| Formula | Symmetry | Case | Theory | Density of states within about 0.2 eV of the Fermi energy [states/eV per atom] |
|---|---|---|---|---|
| PbGe₂ | P3̄m1, #164 | constrained to the SnGe₂ lattice | r2SCAN+SOC | 0.101 |
| Ba2InAuAs2 | P-6m2 | on the lattice of Ba2AgAuAs2 | PBEsol | 0.617 |
| NiCu₂Al₃ | Cmmm, #65 | constrained to the PtCu₂Al₃ lattice | HSE06 | 0.175 |
| Nb₂TeSe₃ | P3m1, #156 | - | r2SCAN+D3(BJ) | 0.924 |